| compound | method | remark | result |
|---|---|---|---|
| a-GeTeSeS (atomic ratio Ge:Te:Se:S = 34:26:30:10) | r2SCAN with HSE06's shift | a learned potential made the glass; this method failed a lab check: Tauc gap, between like materials | calculated optical band gap (Tauc) 0.877 eV |
| a-Si13.1La12.4Hf6Ti3.9O64.6 | r2SCAN with HSE06's shift | a learned potential made the glass | calculated optical band gap (Tauc) 4.93 eV; index of refraction at 633 nm 1.886 |
| a-Hf15.2La11.2Al5.4Zr4.3O63.9 | r2SCAN with HSE06's shift | a learned potential made the glass | calculated optical band gap (Tauc) 5.53 eV; index of refraction at 633 nm 2.039 |
| amorphous CoWB alloy (atomic ratio Co:W:B = 70:5:25) | r²SCAN | a learned potential made the glass | mass density 9.119 g/cm3; average coordination number 12.0; mean bond length 2.394 angstrom; formation energy 0.0334 eV per atom |